Calculated properties

A-lanthanum sesquioxide, Hf_La-Hf_La pair, charge +1, spin 1/2, about C1 symmetry, nucleus: La with 7 O at 2.38 to 2.73 Å, 3.99 Å from the atom with the most spin by PBEsol on HSE06 geometries (remark: this charge is never the stable one; the isotropic part lacks core polarization) → isotropic HFCC for lanthanum-139 23.7 MHz, ¹³⁹La dipolar hyperfine term A_dip (A∥ = A_iso + 2A_dip) -0.47 MHz